Hf2SrBaO6 (Pmm2)
functional: DFT (PBE)
remark: doubtful
hole mass (harmonic mean over directions): 1.331 m_e

Ir4ScLiO8 (F-43m)
functional: DFT (PBE)
remark: doubtful
hole mass (harmonic mean over directions): 7.090 m_e

Zr2SrBaO6 (Amm2)
functional: DFT-LDA
hole mass (harmonic mean over directions): 1.276 m_e

Sc2BaSi2O8 (P-3)
functional: DFT (PBE)
hole mass (harmonic mean over directions): 5.834 m_e

CuKH2O2 (C2)
functional: PBE+U+D3(BJ)
remark: doubtful
hole mass (harmonic mean over directions): 4.359 m_e

CuAu-ordered Al0.5In0.5As (P-4m2), -0.8% uniaxial strain along [110]
functional: PBEsol+D3
hole mass (harmonic mean over directions): 0.123 m_e
energy relative to the unstrained cell: 0.297 meV/atom
uniaxial stress, positive in tension: -0.454 GPa

MgGeN2 (P2_1/c), +1% biaxial strain in the (010) plane
functional: revTPSS
remark: doubtful
hole mass (harmonic mean over directions): 0.916 m_e

CrF2 (P21/c), +0.75% uniaxial strain along [100]
functional: DFT (PBE)
remark: doubtful
hole mass (harmonic mean over directions): 7.204 m_e